Simulation summary

According to r2SCAN, the (010) surface of Pb4SnSe2Te3 (Imm2) (9.5 Å film) has an ionization potential of 4.57 eV.
According to OFR2, Ca2IrPt3Al4 (P-4m2, No. 115) has a density of states within about 0.4 eV of the Fermi level of 0.410 states/eV per atom.
According to HSE06, a neutral Ca interstitial in Ca2Ir4ZnP3 (P-4m2, No. 115) (30-atom cell) has a density of states within about 0.4 eV of the Fermi level of 0.239 states/eV per atom.
At the r2SCAN level, the HfCrP (001) surface (Pnma, No. 62) (14.9 Å film) (remark: doubtful: it includes the strain energy of another functional's geometry) shows a surface energy of 2.42 J/m².
At the HSEsol level, the Bi2Se3 (0001) surface (R-3c, No. 167) (6.5 Å film) shows an electron affinity of 3.85 eV.
At the r2SCAN level, the (010) surface of Rb2CdZn2S4 (C2/m) (5.8 Å film) shows a surface energy of 0.59 J/m².
According to LDA, Ca6SiGeO2 (Fm-3m) has an energy of formation of -1.76 eV per atom.
According to r2SCAN, a neutral Ag interstitial in Au12Ag3Cu (P4/mmm, No. 123) (32-atom cell, from the pure elements) has a defect formation energy of 3.03 eV.
At the r2SCAN level, Ti2MnIr2CoAl2 (P-4m2, No. 115) (remark: doubtful) shows a lattice constant a of 4.241 Å and a lattice constant c of 5.977 Å.
At the r2SCAN+SOC level, Fr2NaInF6 (Fm-3m) shows a mean electron mass of 0.47 electron masses.
At the MACE-MPA-0 (machine-learned potential) level, the (001) surface of InAs (P42/mnm) (4.3 Å film) shows a surface energy of 0.45 J/m². In the lab, InAs (F-43m) shows a surface energy of 0.43 J/m² (single crystal, (110) face, indentation).
According to r2SCAN, the SrCa2Au3 (101) surface (P4/mmm, No. 123) (6.9 Å film) has a mean distance to the nearest neighbour of 2.970 Å, a distance between the film's outermost nuclei of 6.061 Å and a shortest distance between two atoms of 2.797 Å.